{"formula": "CeO6RuSr2", "sg": "P2_1/c", "xc": "DFT-r2SCAN", "shear modulus of elasticity [GPa]": 56, "modulus of elasticity in tension [GPa]": 148}
{"formula": "LiAlS2", "sg": "P-4m2", "case": "(001) surface", "xc": "r2SCAN+rVV10", "E_surf [J m-2]": 0.69}